Simulation summary

- Nb2Mo2SSe7 (space group P3m1): PBE+D3(BJ) lattice parameter a 3.333 Å, length of lattice vector c 25.03 Å, calculated density 6.639 g/cc, average nearest-neighbor distance 2.537 Å, shortest Se nearest-neighbour distance 2.536 Å, largest Se–ligand distance in the first coordination shell 2.591 Å
- Sc2Ge2O5 (space group #164): rev-vdW-DF2 lattice parameter a 3.256 Å, length of lattice vector c 12.83 Å, calculated density 4.442 g/cc, average nearest-neighbor distance 2.202 Å
- SnSi5 (space group #156): PBEsol lattice parameter a 3.966 Å, length of lattice vector c 9.769 Å, calculated density 3.233 g/cc, average nearest-neighbor distance 2.384 Å
- Fe2Co2N (space group #123), at 7.5 GPa: PBE lattice parameter a 3.734 Å, length of lattice vector c 3.656 Å, calculated density 7.936 g/cc, average nearest-neighbor distance 2.000 Å, shortest N nearest-neighbour distance 1.828 Å, largest N–ligand distance in the first coordination shell 1.867 Å